Calculated properties

When a Si atom (bonded to 4 C at 1.79 to 1.96 Å; 1.8 Å from the defect's centre; 1.4 Å into the 4H-SiC from the interface at the C face (000-1) of 4H-SiC) at a C dangling bond (backed by three Si) (charge -1; 0.9 Å into the 4H-SiC from the interface at the C face (000-1) of 4H-SiC) in a stack of nitrided SiO2 on the polar faces of 4H-SiC is calculated with hybrid DFT (HSE06) (remark: one small model of the interface), the IAO partial charge on Si in the ground state is 1.04 e.